## Ti3SiC2 [P63/mmc], V_C–H complex
r2SCAN+rVV10 on rescaled r2SCAN geometries results
remark: not checked against measurements
log10 of the vacancies per host atom needed to trap half of the H (100 °C): -17.5
log10 of the vacancies per host atom needed to trap half of the H (400 °C): -9.7
log10 of the vacancies per host atom needed to trap half of the H (800 °C): -6.1